Within GGA-PBE, tetragonal Ti2Ni2SiGe (P-4m2) (remark: doubtful: it includes the strain energy of another functional's geometry) is found to have a mixing enthalpy with respect to F-43m TiNiSi and F-43m TiNiGe of 0.167 meV/atom.

cubic Ti4Ni4SiGe3 (P-43m) was studied in r²SCAN+rVV10 (remark: doubtful: it includes the strain energy of another functional's geometry), where its mixing enthalpy with respect to F-43m TiNiSi and F-43m TiNiGe equals -0.348 meV/atom.